When the (100) face of CaGeO₃ perovskite [Pnma, No. 62] (10.6 Å film) is calculated with vdW-DF3-opt2, the E_vac − E_VBM is 6.6 eV.
When the (101̄0) face of PdHfAs [P6̄2m, No. 189] (17.2 Å film) is calculated with r2SCAN+SOC, the work function φ is 3.9 eV.
We ran GGA-PBEsol on the (110) face of GaRhRuZr [F4̄3m, No. 216] (8.8 Å film) and found that its surface energy σ is 2.2 J/m2.
We ran rev-vdW-DF2 on a Bi(Sb) center (next to 4 Ca and 8 Sb) in CaSb₂ [Fddd, No. 70] (1 in 16) (remark: doubtful) and found that its electronic density of states near the Fermi level (within about 0.4 eV) is 0.310 states/eV per atom.
When a neutral V(Hf) center in Ni₅HfSc₄ [P4/mmm, No. 123] (40-atom cell) is calculated with GGA-PBEsol, the electronic density of states near the Fermi level (within about 0.4 eV) is 0.718 states/eV per atom.
We ran LDA on a neutral V(Pd) center in Pd₂HfP₂ [P3̄m1, No. 164] (30-atom cell) and found that its electronic density of states near the Fermi level (within about 0.4 eV) is 0.560 states/eV per atom.
When the (112̄0) face of ordered Cd₀.₅Zn₀.₅Se₀.₇₅Te₀.₂₅ [R3m, No. 160] (8.4 Å film) is calculated with SevenNet-0 (machine-learned potential), the surface energy σ is 0.2 J/m2.
When the (010) face of RhLa₂MgO₆ [P2₁/c, No. 14] (11.2 Å film) is calculated with HSE, the total magnetic moment per atom is 0.1 μ_B/atom.
When In₃CuIr₂Mg₃ [P6̄2m, No. 189] is calculated with HSE03, the electronic density of states near the Fermi level (within about 0.4 eV) is 0.356 states/eV per atom.
When a Sn(Ga) center (site 1 of 2) in ordered Hf₀.₅Ti₀.₅FeIrGa [P4̄m2, No. 115] (1 in 8) is calculated with r²SCAN (remark: doubtful: the moment doesn't fit the electron count, so bands are partly filled on this k-mesh), the total spin moment per cell is 0.817 μB and the max. atomic spin moment m_s is 1.319 μB.
We ran r²SCAN on Sc₆SeS₅ [C2/m, No. 12] and found that its a is 6.430 Å, its cell length b is 11.15 Å and its unit cell dimension c is 6.439 Å.
When a B(Ga) center (site 1 of 2) in Al₃Ga₂In₂N₇ [R3m, No. 160] (1 in 6) is calculated with HSE, the calculated largest gap near E_F is 1.911 eV and the calculated occupied-unoccupied gap is 1.911 eV.
When PdY₂Ge [P2₁/m, No. 11] is calculated with BLYP, the electronic density of states near the Fermi level (within about 0.2 eV) is 0.366 states/eV per atom.
We ran LDA on the (001) face of TiBaO₃ [C2/c, No. 15] (11.9 Å film) (remark: doubtful: it includes the strain energy of another functional's geometry) and found that its surface energy σ is 0.8 J/m2.
We ran AM05 on a neutral P(Cu) center in Cu₃PS₄ [P4̄3m, No. 215] (32-atom cell, from the pure elements) (remark: doubtful: it includes the strain energy of another functional's geometry) and found that its formation enthalpy is 1.5 eV.
When Cd substituting for Tl (8-fold site) in Tl3CoCl5 [I4/mcm] (1 in 12) is calculated with r2SCAN+rVV10, the total spin moment per cell is 11 μB and the max. atomic spin moment m_s is 2.413 μB.
We ran LDA on Cu₃Ag₂ [I4/mmm, No. 139] (remark: doubtful: it includes the strain energy of another functional's geometry) and found that its enthalpy of formation is 0.1 eV atom⁻¹.
We ran vdW-DF2 on a thin (110)-oriented layer of CaP₃ (about 11 Å thick, with As for the outermost P) and found that its electronic density of states near the Fermi level (within about 0.2 eV) is 0.432 states/eV per atom.
We ran GGA-PBEsol on the (010) face of PtTiSi₂ [Pmn2₁, No. 31] (11.1 Å film) and found that its work function φ is 4.0 eV.
When a neutral V(Li) center (6-fold site) in CdLi₄P₂ [R3̄m, No. 166] (28-atom cell, from the pure elements) is calculated with PBEsol+D3, the formation enthalpy is 2.2 eV.
We ran r²SCAN on Ti4MnIr [P4/mmm] (remark: doubtful; without LO-TO splitting) and found that its highest optical phonon frequency at Γ is 307 cm⁻¹.
We ran BEEF-vdW on La5TaNbO12 [C2] (remark: doubtful: it includes the strain energy of another functional's geometry) and found that its mixing enthalpy with respect to C2/m La₅Nb₂O₁₂ and C2/m La₅Ta₂O₁₂ is -2.992 meV per atom.
When ordered Al₀.₇₅In₀.₂₅Br₃ [C2, No. 5] is calculated with HSE06+D3, the average distance from In to its 6 nearest neighbors is 2.672 Å and the average distance from Al to its 6 nearest neighbors is 2.502 Å.
When a neutral Ge(Sn) center (next to 1 Ge, 2 Si and 1 Sn) in Sn₅SiGe₆ [P1, No. 1] (24-atom cell) is calculated with r²SCAN, the electronic density of states near the Fermi level (within about 0.4 eV) is 0.082 states/eV per atom.
We ran HSE on the (101̄1) face of Ag₆Pd₇ [R3̄m, No. 166] (4.4 Å film) (remark: doubtful: it includes the strain energy of another functional's geometry) and found that its surface energy σ is 1.1 J/m2.
We ran WC on the (112̄0) face of Be₂CaP₂ [P3̄m1, No. 164] (9.3 Å film) (remark: doubtful: it includes the strain energy of another functional's geometry) and found that its surface energy σ is 1.0 J/m2.
When a Cu(Rh) center (14-fold site) in Rh₅FeTi₂B₂ [P4/mbm, No. 127] (1 in 20) is calculated with r²SCAN, the substitution energy E_sub is 1.3 eV.
We ran r²SCAN on the (100) face of Al₂CuAgS₄ [I4̄2m, No. 121] (10.6 Å film) and found that its surface energy σ is 1.2 J/m2.
When MnTiSrBaSe₆ [P3m1, No. 156] is calculated with LAK, the enthalpy of formation is -1.4 eV atom⁻¹.
We ran r²SCAN on a Ni(Zn) center in chalcopyrite ZnSiP₂ (1 in 8) and found that its substitution energy E_sub is 1.0 eV.
When the (010) face of Al₂Ga₃N₂P₃ [Cm, No. 8] (3.6 Å film) is calculated with PET-OMAD-S (machine-learned potential), the surface energy σ is 0.7 J/m2.
When Zn₂RuZr₃ [P4/mmm, No. 123] is calculated with r2SCAN+SOC, the mean atomic volume is 18 Å^3/atom.